Simulation summary

We ran r²SCAN on the yttrium iron gold carbide Y₂FeAuC [P4/mmm] and found that its net magnetic moment μ is 0.00 Bohr magnetons per atom.

We ran r²SCAN on the tin tantalum niobium sulfide Sn₂TaNbS₄ [P6̄m2] and found that its second-order elastic constant C11 is 161 GPa, its second-order elastic constant C12 is 52.6 GPa, its second-order elastic constant C13 is 21.1 GPa, its second-order elastic constant C33 is 190 GPa and its second-order elastic constant C44 is 11.7 GPa.

We ran r²SCAN on HfZrZnAl intermetallic [I4̄m2] and found that its Hf 5d orbital occupancy per atom is 3.3, its centre of gravity of the occupied Hf 5d states with respect to the Fermi energy is -1.88 eV, its Zr 4d orbital occupancy per atom is 3.4, its centre of gravity of the occupied Zr 4d states with respect to the Fermi energy is -1.79 eV, its Zn 3d orbital occupancy per atom is 9.9 and its centre of gravity of the occupied Zn 3d states with respect to the Fermi energy is -7.29 eV.

We ran r²SCAN on the 119Sn Mössbauer spectrum of Y4InSnN [Cmcm] and found that its δ(Sn) relative to CaSnO₃ or SnO₂ is 1.73 mm/s, its quadrupole splitting ΔE_Q of Sn is 0.45 mm/s, its tin electric field gradient (V_zz) is -5.42 ×10²¹ V/m² and its η_Q(Sn) is 0.00.

When the radium iron selenide RaFe₂Se₃ [Pm] is calculated with r²SCAN+rVV10 shifted to the HSE06 gap, the principal index of refraction at λ = 589 nm with vibration direction 33° from c is 2.98, the refractive index at 589 nm for light polarized at 48° to a is 3.77 and the refractive index along the b axis at 589 nm is 4.11.

We ran r²SCAN on IrAuZn₂ intermetallic [P4/mmm] and found that its zinc electric field gradient (V_zz) is 1.75 ×10²¹ V/m², its η_Q(Zn) is 0.00, its absolute value of the nuclear quadrupole coupling constant of zinc is 5.16 MHz and its highest nuclear quadrupole resonance frequency of zinc is 1.55 MHz.

We ran r²SCAN on BaRh₂Ga₃ intermetallic [Cmcm] and found that its mean Ba Bader volume is 25.8 Å^3, its mean Rh Bader volume is 20.3 Å^3 and its mean Ga Bader volume is 16.8 Å^3.

When C₄H₆CuN₆Na₂O₄ [P2/c] is calculated with HSE, the calculated E_g (direct) is 3.06 eV.

When C₇H₃NO₅W [P2₁/c] is calculated with r²SCAN+rVV10, the formation energy is -0.47 eV atom⁻¹.

When the actinium cobalt rhodium oxide AcCoRhO₆ [P312] is calculated with r²SCAN+U, the Co 3d orbital occupancy per atom is 7.1, the occupied Co 3d band center relative to the valence band maximum is -2.48 eV, the Rh 4d orbital occupancy per atom is 6.5, the occupied Rh 4d band center relative to the valence band maximum is -4.57 eV, the Ac 6d orbital occupancy per atom is 0.9 and the occupied Ac 6d band center relative to the valence band maximum is -3.48 eV.

We ran r²SCAN on MnAuSn intermetallic [F4̄3m] and found that its modulus of rigidity (G) is 28.1 GPa, its Young's modulus E is 76.4 GPa, its Poisson's coefficient ν is 0.36, its calculated density is 9.64 g/cc, its bulk modulus is 90.6 GPa and its A^U is 0.72.

When the lutetium nickel boride LuNi₄B [P6/mmm] is calculated with r²SCAN, the unscreened plasma energy of the conduction electrons is 3.80 eV, the smallest principal value of unscreened ħω_p is 3.02 eV, the lowest plasmon energy ħω_pl is 15.15 eV, the plasmonic FOM (−Re ε/Im ε) at 633 nm is 0.22, the solar absorptance α_s (opaque) is 36 % and the daylight transmission at 10 nm thickness is 20 %.

When the calcium chromium oxide Ca₂CrO₄ [Pna2₁] is calculated with r²SCAN+U, the maximum spin moment within an atomic sphere is 1.54 Bohr magnetons and the energy of the lowest competing magnetic order relative to the lowest altermagnetic order is -1.8 meV per magnetic atom.

We ran r²SCAN on Ti₂FeCoIr₂Ga₂ [P4̄m2] and found that its formation energy is -0.66 eV atom⁻¹.

We ran r²SCAN on La₄Co₄Ga intermetallic [C2/m] and found that its smallest cobalt–cobalt separation d_min is 2.33 angstrom, its Co–Ga nearest-neighbor distance is 2.50 angstrom and its La–Co nearest-neighbor distance is 2.87 angstrom.

We ran r²SCAN+rVV10 on SrCaZn₂Bi₄ intermetallic [I4mm] (remark: metallic, and in good metals electrons carry most of the heat) and found that its K/G is 1.96, its longitudinal sound velocity is 2.90 km s⁻¹, its v_t is 1.60 km s⁻¹, its v_m is 1.78 km s⁻¹, its Debye temperature is 174 K and its minimal lattice thermal conductivity (k_min) is 0.37 W/(m K).